Calculations on Mg on Si's site next to Si on C's site in 4H-SiC (P63mc) (in its lowest form at each charge) with DD-r2SCAN (remark: not checked against measurements) yield a P_min (q = 0), lowest principal value of the elastic dipole tensor P_ij (P > 0 for expansion) of 4.6 eV, a middle principal value of the elastic dipole tensor P_ij at q = 0 (positive = expands the crystal) of 37.2 eV and a P_1 in the 0 charge state (elastic dipole principal values ordered P_1 ≥ P_2 ≥ P_3, positive for dilatation of the crystal) of 37.2 eV.

Calculations on a C atom (in C2H5O; bonded to 2 H, O and C) of the adsorbed product of the step OH* + EtOH → OEt* + H2O on anatase TiO2(001) hydroxylated to 4.7 terminal OH groups/nm² (coverage 0.78 per nm²) with HSE06 ΔSCF on r2SCAN+rVV10 geometries (remark: not checked against measurements; the real surface's full reconstruction is left out; the product may have lower forms) yield a C 1s core-electron binding-energy shift referenced to the C with 2 H, O and C neighbours in gas-phase EtOH of -0.61 eV.

With r2SCAN, we obtain for polar orthorhombic (Pca21) ZrO2 with N on 3.12% of the anion sites and H on 3.12% of the anion sites (stress-free, Zr32O60N2H2 cell, uniform polarization reversal with oxygen crossing the cation planes, through Pbcm) (remark: the same calculation in r2SCAN+rVV10 missed its lab check; real films switch at far lower fields) an ideal coercive field from the steepest point of the switching energy profile, forward of 15.2 MV/cm and an intrinsic coercive field from the maximum slope of the switching path, backward of 14.8 MV/cm.

With r2SCAN, we obtain for silicon at the coincidence-lattice interface between Ir(111) and the N-terminated (000-1) face of wurtzite-structure AlN (most stable site, one solute atom per 0.77 nm², matched at 4:3 surface cells, rotated by 30°, AlN strained by 1% and 1%) (remark: an idealized interface, with no sites tried inside the AlN) a r_min(Si–N) measured from the solute of 1.83 Å, a r_min(Si–Ir) measured from the solute of 2.41 Å, a q_Bader of the Si solute of 1.50 e and an atomic volume of the Si solute (Voronoi) of 15.1 Å³.

With r2SCAN molecular dynamics, we obtain for one impact of a neutral 50 eV Ar atom on non-crystalline SiO2 with 2.1 O–Si(CH3)3 and 2.1 OH per nm² (incident along the normal, aimed at a point 0.1 Å from the highest Si atom, on a line that passes 1.55 Å from H 1.8 Å above the top and 1.67 Å from H 1.9 Å above the top, slab at 0 K, depths below the host's highest atom, negative above it) (remark: the total energy wasn't well conserved; one trajectory, not a mean; a learned potential made the glass) a slab kinetic energy at 24.6 fs of 20.22 eV, a slab kinetic energy at 51.1 fs of 30.80 eV, a slab kinetic energy at 74.4 fs of 22.98 eV, a slab kinetic energy at 114.7 fs of 17.61 eV and a slab kinetic energy at 317.2 fs of 15.67 eV.

With r2SCAN, we obtain for an In atom (with a share of the trapped electrons; neighbours O at 2.09, 2.16, 2.33 and 2.50 Å; nearest metal In at 2.88 Å; 5.89 Å from the defect) at interstitial H (charge -1; as a hydroxyl; nearest metals In at 2.4 Å, In at 2.7 Å, In at 2.8 Å, Ga at 2.9 Å and In at 3.4 Å) in amorphous oxide with a metal composition of In:Ga:Zn = 10:1:1 (remark: such values missed their lab check, which had only other elements; a learned potential made the glass; the structure isn't a minimum in HSE06; it may ionize in a larger cell; metals trap two of the electrons, and in HSE06 such forms are almost never as stable as charge +1; includes a lasting rearrangement of the glass; the sign means little, as η is near 1) a ¹¹⁵In quadrupole coupling C_Q (eQV_zz/h) of 323 MHz and a η (EFG) of 0.90.

Calculations on an O atom (bonded to 3 Hf at 2.01 to 2.22 Å; 2.5 Å from the defect's centre; 4.9 Å into the monoclinic HfO2(001) from the electrode's outer plane) at F on O's site (2.7 Å into the monoclinic HfO2(001) from the electrode's outer plane) in a stack of m-phase HfO2(001) contacted on both sides by Ti3AlC(001) with r2SCAN ΔSCF (remark: atoms' shifts narrowly missed their lab check; one small model of the interface; atoms move off their sites; the stack's own moments are left out; the shift's zero is unsure by a few tenths of an eV) yield a ΔBE(O 1s) vs. the defect-free m-HfO2(001) mean at 3–5.5 Å from the metal of -0.40 eV.

With harmonic transition-state theory on rev-vdW-DF2, we obtain for MoOCl3* → MoOCl2* + Cl* on Mo(110) already carrying 10.7 × 10¹⁴ H adatoms/cm² (1.12 nm² cell) (remark: this method missed its lab check on clean surfaces' barriers; it may split as it lands; the barrier may be too low, as DFT didn't follow the whole path; may be too fast, as any rise to the separated fragments isn't counted) a decadic logarithm of the forward rate coefficient in s⁻¹ at 200 °C of 10.0, a decadic logarithm of the forward rate coefficient in s⁻¹ at 300 °C of 10.6 and a decadic logarithm of the forward rate coefficient in s⁻¹ at 400 °C of 10.9.

Calculations on the recoil ejection of CuN from the surface of initially bare Cu(111), then modified (added N: 4.6 per nm²) (kick along the outward normal to the group CuN as a whole with ligands that it shared with its neighbours, which has 8 Cu-Cu, 1 Cu-N and 3 N-Cu bonds to the surface and whose Cu lies 0.27 Å below the highest atom, 0.66 nm² cell at 0 K, one trajectory after a recoil of 8.228 eV, the departing fragment being the kicked atoms with any ligands that hung on them, less any that have broken away) with r2SCAN molecular dynamics yield a largest surface-ward force on the departing fragment of 4.60 eV/Å and a rise of the departing fragment at the greatest force of 1.36 Å.

With optB88-vdW//rev-vdW-DF2, we obtain for the reaction TaH3Cp2* → TaH3(Cp)* + (Cp)* on N-terminated ε-TaN(10-11) (remark: this method puts whole depositions too far uphill; an adsorbate's ring lies on the surface, and has nearly left its metal) a reaction energy relative to isolated adsorbed species, without coadsorbate interactions of -1.98 eV.

Calculations on Sr/Ta co-substituted Pca2₁ Hf0.5Zr0.5O2 (Sr on 6.25% of cation sites, Ta on 12.5% of cation sites) (stress-free, one quasi-random Hf13Zr13Ta4Sr2O64 cell, single domain, axis 1 the long one and 3 along the polarization as counted from fluorite) with r2SCAN+rVV10 yield an electronic (clamped-ion) part of the piezoelectric coefficient e33 of 0.60 C m⁻², a piezoelectric tensor component e33, internal-displacement contribution of -1.83 C m⁻² and a C33 (clamped-ion) of 440 GPa.

With HSE06 on r2SCAN geometries, we obtain for an O atom (bonded to 2 Ga and 2 Zn; to 2 Ga and 1 Zn without the defect; 3.88 Å from the defect) at interstitial H (charge -1; as H on metal; nearest metals Zn at 1.7 Å, Zn at 1.7 Å, Zn at 3.2 Å, Ga at 3.3 Å and Ga at 3.3 Å) in amorphous GaZnO_x (Ga/Zn = 1/1) (remark: such values missed their lab check; a learned potential made the glass; usually not the lowest form at this charge) a ¹⁷O quadrupole coupling constant (C_Q) of 4.81 MHz.

With HSE06//r2SCAN+rVV10, we obtain for the reconstructed fluorinated monoclinic HfO2(-111) surface bearing F, after adsorption of 3.1 HF/nm² (1.31 nm² cell) (remark: a rebuilt layer, which a real surface needn't reach) an E_HOMO of the slab's top half (vs. vacuum level) of -10.01 eV and a LUMO level of the upper half of the slab relative to vacuum of -3.19 eV.

With ωB97M-V//ωB97X-D3(BJ), we obtain for the gas-phase dissociation Cr(CO)4(NCMe)⁺ → Cr(CO)4⁺ + MeCN (NCMe: acetonitrile) (remark: not checked against measurements; far from the other functionals; the double hybrid and the other functionals disagree; a ground state's spin is unsure) a D(0 K) of 1.35 eV.

With DD-PBE0 on HSE06 geometries, we obtain for Y on Zr's site next to interstitial H in monoclinic ZrO2 (P21/c) (charge +1, spin 1/2, about C1 symmetry, nucleus: H with 1 O at 0.98 Å and 1 Zr at 2.35 Å, part of the defect, 2.93 Å from the atom with the most spin) (remark: a lower, rearranged state exists) a ¹H Fermi contact coupling of -0.30 MHz, an electron–nuclear dipolar coupling A_dip of ¹H (A∥ = A_iso + 2A_dip) of 1.90 MHz and a spin density integrated over the atom's Voronoi cell of 0.000 electrons.

With B3LYP-D4/C-PCM, we obtain for the second intermediate in the aqueous cleavage of the Zr-O bond of ZrF3-OSi(OH)3 (a cluster model of a silicate of Zr) by F⁻ (3 further explicit waters, etchant at 1 mol/L, a path on which the metal first binds the new group; at this point: with the bond whole and a new group other than water on the metal) an internuclear distance of the scissile Zr–O bond to the leaving group of 2.323 Å.

Calculations on oxygen vacancy with incorporated nitrogen near the interface between amorphous HfO2 and the amorphous In2O3 beneath it (5.4 Å into the amorphous HfO2 from interface 1) with HSE06 (remark: one site in one model; the passivant doesn't stay bonded at the defect) yield a net spin polarization N↑ − N↓ in charge state +5 of 0.00 Bohr magnetons, a d_min of the N atom (bond to O, q = +5) of 1.240 Å and an IAO atomic charge of N for the defect in charge state +5 of 0.36 e.

With r2SCAN+rVV10, we obtain for the reaction Si-O + HCl → Si-Cl + H-O of one molecule with one Si-O bond in Si30B8O72 glass (a borosilicate with cation ratio B:Si = 4:15) (lowest found in a search over such bonds) (remark: this method missed its lab check on reaction energies; the glass is a bond-switching model) a product-state energy with the free molecule plus empty glass as the zero of energy (negative = more stable) of -0.38 eV.

With RPBE//r2SCAN+rVV10, we obtain for the etch step *InCl + Cl2(g) → *InCl-Cl + Cl (on 1 P), where Cl is shared with In (Cl2 splitting its Cl-Cl bond; once the site has reacted with 1 Cl2) on bare InP(110) (1.47 nm² cell) (remark: not checked against measurements; a barrierless path may exist; a higher saddle may lie on the way; a lower path may exist; the saddle covers only a later part of the step) a transition-state energy relative to the initial state of the path of 0.66 eV and a transition-state energy relative to the separated reactants of -1.49 eV.

Calculations on a Hf–Zr defect pair (HfY–ZrY) in bixbyite Y2O3 (charge +1, spin 1/2, on the Y site with 6 O at a mean 2.28 Å and the Y site with 6 O at a mean 2.28 Å, about C1 symmetry, nucleus: O with 1 Zr at 2.26 Å and 3 Y at 2.28 to 2.36 Å, 2.26 Å from the atom with the most spin) with r2SCAN on HSE06 geometries (remark: in a test radical the isotropic part was over 25% off the all-electron value) yield an a_iso(¹⁷O) of -14.3 MHz and a uniaxial hyperfine constant b of the oxygen-17 nucleus (A∥ = a + 2b) of -1.56 MHz.

Calculations on Si-site Ir (IrSi) in ZrSiO4 (I41/amd, #141) with r2SCAN with HSE06 band edges yield a zero-phonon line energy E_ZPL for capture of a hole by the defect with charge -1 of 3.87 eV, a reorganization energy for hole capture by the q = -1 defect of 0.75 eV, an avg. phonon energy (h⁺ capture at q = -1) of 82 meV, a lower bound on the HR factor for hole capture at charge -1 of 9.1, a classical barrier height E_b for nonradiative h⁺ capture at q = -1 of 3.25 eV and a free-to-bound emission linewidth at 300 K (hole capture in charge state -1) of 0.61 eV.

Calculations on Sr-site W (WSr) in Aurivillius-phase SrBi2Ta2O9 (Cmc21, #36) with r2SCAN with HSE06 band edges (remark: a further charge may be stable) yield a highest stable charge state of 4 e and a lowest stable charge state of 0.00 e.

With r2SCAN+rVV10, we obtain for the band of the Si-H stretch of SiH bonded to three Si (one mode per cell) beside the reacting site before the step H2O(g) → OH* + H* (at the two atoms of one dimer (bare Si and bare Ge)) on Si(001)-(2×1):H surface (termination intact outside the sites involved) (2.4 nm² cell) (remark: not checked against measurements) an infrared intensity per cell for polarization perpendicular to the surface of 18 km/mol.

With RPBE on rescaled r2SCAN geometries, we obtain for interstitial Cl in Ta2C (P-3m1) (another low site, Cl takes a site of C and pushes that atom out, Cl next to 6 Ta, host C displaced off the lattice sites, 0.01 Å from the nearest ideal C site) (remark: not checked against measurements; the lowest interstitial has a host atom off its site, which may take a high barrier to reach) an E − E_min, E_min being r2SCAN's most stable Cl site (6 Ta neighbours, host C off its ideal sites), without zero-point correction of -0.03 eV.